According to r²SCAN+rVV10, hexagonal Bi2Cu2Al2S3Cl8 [P63/m] has a mean atoms-in-molecules (AIM) basin volume for Bi of 23.5 Å^3, a mean atoms-in-molecules (AIM) basin volume for Cu of 15.6 Å^3, a mean atoms-in-molecules (AIM) basin volume for Al of 4.5 Å^3, a mean atoms-in-molecules (AIM) basin volume for S of 23.8 Å^3 and a mean atoms-in-molecules (AIM) basin volume for Cl of 31.0 Å^3.
At the r2SCAN meta-GGA level, tetragonal NH4CsCl2 [I41/amd] shows a mean atoms-in-molecules (AIM) basin volume for Cs of 40.0 Å^3, a mean atoms-in-molecules (AIM) basin volume for N of 16.0 Å^3, a mean atoms-in-molecules (AIM) basin volume for H of 3.5 Å^3 and a mean atoms-in-molecules (AIM) basin volume for Cl of 40.0 Å^3.
At the r2SCAN meta-GGA level, monoclinic FeCo4Ni8 [C2/m] shows a mean atoms-in-molecules (AIM) basin volume for Fe of 10.1 Å^3, a mean atoms-in-molecules (AIM) basin volume for Co of 10.5 Å^3 and a mean atoms-in-molecules (AIM) basin volume for Ni of 10.8 Å^3.
According to r2SCAN meta-GGA, trigonal K2PtF6 [P-3m1] has a mean atoms-in-molecules (AIM) basin volume for K of 18.3 Å^3, a mean atoms-in-molecules (AIM) basin volume for Pt of 12.2 Å^3 and a mean atoms-in-molecules (AIM) basin volume for F of 13.9 Å^3.
At the r2SCAN meta-GGA level, AcMg2In2 [I4/mmm] shows a mean atoms-in-molecules (AIM) basin volume for Ac of 30.6 Å^3, a mean atoms-in-molecules (AIM) basin volume for Mg of 9.1 Å^3 and a mean atoms-in-molecules (AIM) basin volume for In of 45.6 Å^3.
According to r²SCAN+rVV10, SnGe2Se3 [P3m1] has a mean atoms-in-molecules (AIM) basin volume for Sn of 23.8 Å^3, a mean atoms-in-molecules (AIM) basin volume for Ge of 19.0 Å^3 and a mean atoms-in-molecules (AIM) basin volume for Se of 28.0 Å^3.
According to r2SCAN meta-GGA, orthorhombic Ca3CuAg2 [Pnma] has a mean atoms-in-molecules (AIM) basin volume for Ca of 16.6 Å^3, a mean atoms-in-molecules (AIM) basin volume for Cu of 25.0 Å^3 and a mean atoms-in-molecules (AIM) basin volume for Ag of 40.8 Å^3.
At the r²SCAN+rVV10 level, orthorhombic Sb2Se3 [Pnma] shows a mean atoms-in-molecules (AIM) basin volume for Sb of 26.4 Å^3 and a mean atoms-in-molecules (AIM) basin volume for Se of 32.1 Å^3.